Calculated properties

Task: estimate the RPBE//rev-vdW-DF2 result for the elementary step AlH(CH₃)₂F* + RhF₅* → Rh(CH₃)F₅* + AlH(CH₃)F* on Al/Rh-terminated RhAl(110) (remark: a pose with a barely broken bond is lower; only an estimate, as no saddle converged).
Answer: activation barrier from the separately adsorbed reactants 1.55 eV

Q: What does optB88-vdW//rev-vdW-DF2 give for the reaction Ir(Me-amd)(CO)2* + H* → Ir(CO)2* + HMe-amd* on Ir(111) (HMe-amd: N,N'-dimethylacetamidine, Me-amd: N,N'-dimethylacetamidinate) (remark: the same calculation in rev-vdW-DF2 missed its lab check; DFT didn't follow the whole path)?
A: The activation barrier from the separately adsorbed reactants is 1.10 eV.

Task: estimate the rev-vdW-DF2 result for the elementary step CH₃OH* + F* → CH₃O* + HF* on W(110) (remark: this method missed its lab check; a lower minimum lies just before the saddle).
Answer: activation barrier from the separately adsorbed reactants 0.43 eV

Q: What does optB88-vdW//rev-vdW-DF2 give for c-[C(CHCH)CH(O)CHCHCHCH]* + O* → c-[C(CHC)CH(O)CHCHCHCH]* + OH* on Ru(101̄5) (remark: the same calculation in rev-vdW-DF2 missed its lab check)?
A: The activation barrier from the separately adsorbed reactants is 1.31 eV.

Task: estimate the r²SCAN+rVV10//rev-vdW-DF2 result for the elementary step CH₂* + O* → CH* + OH* on Mo(111) (remark: the same calculation in rev-vdW-DF2 missed its lab check).
Answer: activation barrier from the separately adsorbed reactants 0.70 eV

Q: What does optB88-vdW//rev-vdW-DF2 give for the reaction Rh(MeCp)* + O* → Rh(cyclo[C(CH2)CHCHCHCH])* + OH* on Rh(111) (remark: the same calculation in rev-vdW-DF2 missed its lab check; the barrier may be too low, as DFT didn't follow the whole path)?
A: The activation barrier from the separately adsorbed reactants is 1.09 eV.

Task: estimate the rev-vdW-DF2 result for the reaction Al(CH3)2* + CuI* → Al(CH3)2I* + Cu* on Cu(111) (remark: this method missed its lab check; the saddle is only one stage's, and another may be higher; DFT didn't follow the whole path).
Answer: activation barrier from the separately adsorbed reactants 0.02 eV

Task: estimate the RPBE//rev-vdW-DF2 result for the reaction NH3* + Br* → NH2* + HBr* on Si-terminated C54-TiSi2(111).
Answer: activation barrier from the separately adsorbed reactants 1.16 eV

Q: What does RPBE//rev-vdW-DF2 give for the reaction IrF6* + Si* → IrF5* + SiF* on Si-terminated IrSi(011) (axes b < a < c) (remark: the path may rise further; only an estimate, as no saddle converged; further bonds break past the saddle)?
A: The activation barrier from the separately adsorbed reactants is 0.33 eV.

Task: estimate the RPBE//rev-vdW-DF2 result for the reaction H2O* + Cl* → HCl* + OH* on Al/Co-terminated CoAl(110).
Answer: activation barrier from the separately adsorbed reactants 1.14 eV

Q: What does rev-vdW-DF2 give for the reaction MoO2Br2* + Si* → MoO2Br* + SiBr* on Si-terminated tetragonal MoSi2(112) precovered with 12.1 O per nm² (1.24 nm² cell) (remark: this method missed its lab check on clean surfaces' barriers; the surface itself rearranges; the layer rearranges into a higher form than its reference, and a lower one may exist; it may split as it lands; the layer has a lower arrangement that the search missed; the barrier may be too high, as the path starts above the reactants' lowest state; the saddle has no imaginary mode on a rigid slab; may include a further rebuilding of the surface)?
A: The activation barrier from the separately adsorbed reactants is 2.78 eV.

Task: estimate the rev-vdW-DF2 result for the reaction TiCpCl3* + H* → TiCl3* + CpH* on Al-terminated Al3Ti(110) (remark: this method missed its lab check; the path may rise further; a lower minimum lies just before the saddle; only an estimate, as no saddle converged; the top lies below the separated reactants or products).
Answer: activation barrier from the separately adsorbed reactants -0.09 eV

Q: What does rev-vdW-DF2 give for the reaction Si3H8* + F* → SiH3SiH2SiH2* + HF* on Si-terminated MnP-type RhSi(011) (axes b < a < c) (remark: this method missed its lab check; only an estimate, as no saddle converged)?
A: The activation barrier from the separately adsorbed reactants is 1.42 eV.

Task: estimate the optB88-vdW//rev-vdW-DF2 result for the reaction Ru(acac)* + H* → Ru* + Hacac* on Al-terminated RuAl(100) (Hacac: acetylacetone (enol), acac: acetylacetonate) (remark: the same calculation in rev-vdW-DF2 missed its lab check; the barrier may be far too high, as the path may not begin at the reactant's lowest pose; only an estimate, as no saddle converged).
Answer: activation barrier from the separately adsorbed reactants 1.95 eV

Task: estimate the RPBE//rev-vdW-DF2 result for the Sc(CH₃)Br₂ + H → ScBr₂ + CH₄ reaction with all species adsorbed on Al/Sc-terminated Al₃Sc(111) (remark: the saddle is only one stage's, and another may be higher; DFT didn't follow the whole path).
Answer: activation barrier from the separately adsorbed reactants 0.74 eV

Q: What does RPBE//rev-vdW-DF2 give for the formation of HiPr-amd* and OH* from iPr-amd* and H₂O* on the Co(0001) facet (HiPr-amd: N,N'-diisopropylacetamidine, iPr-amd: N,N'-diisopropylacetamidinate)?
A: The activation barrier from the separately adsorbed reactants is 0.55 eV.